DFT results

ordered GaP$_{0.5}$As$_{0.5}$ (P$\bar{4}$m2, No. 115), constrained to the In$_2$PAs lattice
functional: RPBE
remark: without LO-TO splitting
highest Γ-point phonon frequency: 231 1/cm

germanium telluride, freestanding sheet, ε$_{biax}$ = +1% in plane
functional: WC
remark: without LO-TO splitting
highest Γ-point phonon frequency: 199 1/cm